When the aqueous cleavage of the Ge-Si bond of Ge(OSiH3)3-SiH3 (a cluster model of SiGe under its native oxide) by F⁻ (3 additional explicit water molecules, 1 M etchant, associative mechanism) is calculated with ωB97M-V/C-PCM//B3LYP-D4 (remark: this method missed its lab check; no saddle was found, so a constrained structure stands in for it; in ωB97M-V/SMD it lies below a neighboring minimum, so is no barrier from that side), the ΔG‡(TS1) vs. separated reactants (Ge–F formation, 25 °C) is 33.3 kJ/mol.
When Ta on Hf's site in monoclinic HfO2 (P21/c) (charge 0, spin 1/2, about C1 symmetry, nucleus: Hf with 7 O at 2.04 to 2.24 Å, 3.42 Å from the atom with the most spin) is calculated with r²SCAN on HSE06 geometries (remark: hardly checked against measurements for such a metal; the isotropic part lacks core polarization), the Hf-177 isotropic HFCC is 22.8 MHz and the axial part (A∥ − A_iso)/2 of the ¹⁷⁷Hf hyperfine tensor is -0.37 MHz.
We ran r²SCAN + Boltzmann transport on hcp Ru(10-10) with 7.6 nm⁻² of O, randomly deposited and then annealed (mean of 2 samples, cut with its top layer 0.78 Å above the next, 92 Å² surface cell) (remark: this method missed its lab check; the samples are probably one ordered structure) and found that its diffuse scattering fraction 1 - p (0 for specular scattering) is 0.798, its excess resistivity × film thickness per surface, thick-film limit, mean over current directions is 5.40 μΩ cm nm, its resistivity size-effect coefficient per surface, Δρ × t, thick-film limit, transport along [1-210] is 7.05 μΩ cm nm and its resistivity size-effect coefficient per surface, Δρ × t, thick-film limit, transport along [0001] is 3.74 μΩ cm nm.
When the reaction [C5H7O2]* + Zr(NMe2)4 → NMe2* + [C5H7O2]Zr(NMe2)3* (Zr(NMe2)4 = tetrakis(dimethylamido)zirconium) at a full inhibitor layer of acetylacetone (enol) (bound by Hacac → C5H7O2* + ½ H2; 3.4 per nm²) on bare (100) face of TiN (at a gas pressure of 10 Pa, in a 1.78 nm² simulation cell) is calculated with transition-state theory on rev-vdW-DF2//r²SCAN+rVV10 (remark: not checked against measurements; from a constrained structure, not a true saddle; its electronic state is in doubt; the final products' energy is unknown; with estimated vibrations), the log10 of the net rate per site in s⁻¹ at 150 °C, ignoring competing reactions is -51.1, the log10 of the net rate per site in s⁻¹ at 250 °C, ignoring competing reactions is -42.8 and the log10 of the net rate per site in s⁻¹ at 350 °C, ignoring competing reactions is -37.1.
When an O atom (bonded to 3 Hf at 2.04 to 2.12 Å; 5.7 Å into the orthorhombic HfO2 from the interface) in a stack of orthorhombic HfO2(100) on amorphous SiO2 is calculated with HSE06 ΔSCF (remark: atoms' shifts narrowly missed their lab check; one small model of the interface), the ΔEB(O 1s) relative to the average in the orthorhombic HfO2 interior is -0.08 eV.
When the reaction Ir(CH2CHCH2)3(g) + 21 N2O(g) → Ir(s) + 9 CO2(g) + 9/2 H2(g) + 21 N2(g) + 3 H2O(g) is calculated with ωB97M(2) with measured sublimation enthalpies (remark: the same calculation in ωB97M-V missed its lab check), the ΔHr at 298 K is -63.81 eV.
We ran transition-state theory on HSE06-D3(BJ)//r²SCAN+rVV10 on AsH3 adsorbed on methylated amorphous SiO2 (a model of SiOCH), with 2.8 Si-CH3 and 1.4 OH per nm² (1.45 nm² cell) (remark: not checked against measurements; one patch of a glass that a learned potential made; the slab may have a lower form) and found that its Arrhenius E_des for intact molecular desorption at 250 °C is 0.38 eV, its log10(k_des/s⁻¹) for molecular desorption at 150 °C is 9.8, its log10(k_des/s⁻¹) for molecular desorption at 250 °C is 10.7, its log10(k_des/s⁻¹) for molecular desorption at 350 °C is 11.2 and its log10(k_des/s⁻¹) for molecular desorption at 450 °C is 11.6.
We ran ωB97M-V/SMD//B3LYP-D4 on the first transition state in the aqueous cleavage of the Si-Si bond of Si(GeH3)(SiH3)(OH)-SiH3 (a cluster model of SiGe) by water (3 further explicit waters, in pure water, direct path with no adduct; at this point: Si-O forms, Si-Si breaks and H transfer) and found that its Si(central)–Si(leaving) Wiberg index is 0.10, its IAO partial charge of the central Si is 1.05 e, its IAO charge on the leaving Si is -0.28 e and its Si-O Wiberg bond order (forming bond) is 0.70.